| formula | space group | method | remark | result |
|---|---|---|---|---|
| ZnNiTe₂ | #164 | r2SCAN | - | density of states within about 0.2 eV of the Fermi energy 0.586 states/eV per atom; Fermi velocity averaged over the Fermi surface 5.989 10⁵ m/s |
| LiAl₃ | #194 | optB86b-vdW | doubtful | density of states within about 0.2 eV of the Fermi energy 0.351 states/eV per atom |